First-principles data

With DFT-r2SCAN, we obtain for a copper substitutional on silicon in zinc blende SiC (charge -1, 2 unpaired electrons) (remark: rough, as its electronic state depends on the k-points) a distance of the copper atom from its nominal lattice position of 0.05 Å.